* CH3NCH2* + O* → CH3NCH* + OH* on Ru(0001): rev-vdW-DF2 C-H distance in the transition state (breaking bond) 1.49 Å, H-O distance in the transition state (forming bond) 1.30 Å, magnitude of the transition state's imaginary frequency (rigid slab) 1542 cm-1, net Bader charge on the adsorbate in the transition state -1.10 e, zero-point correction to the forward barrier -0.15 eV